Calculated properties

Crystal & Space group & System & Method & Result \\
\hline
D03 AlCu$_3$ & - & +1.5% (110) biaxial strain & SCAN+rVV10 & D(E) averaged from about 0.2 eV below to about 0.2 eV above E$_F$ 0.254 states/eV per atom; average Fermi velocity 12.20 10⁵ m/s; strain energy per atom 2.920 meV atom⁻¹; average in-plane stress (tensile positive) 3.941 GPa \\
GeIr$_8$ & I4/mmm & - & DFT-LDA & D(E) averaged from about 0.2 eV below to about 0.2 eV above E$_F$ 1.151 states/eV per atom \\
Cu$_2$Ni$_3$Sn$_2$ & C2/m & - & HSE12s & D(E) averaged from about 0.2 eV below to about 0.2 eV above E$_F$ 0.310 states/eV per atom \\
Ga$_3$Nb$_4$ & P6/mmm & +0.5% uniaxial strain parallel to [1-100] & AM05 & D(E) averaged from about 0.2 eV below to about 0.2 eV above E$_F$ 0.852 states/eV per atom \\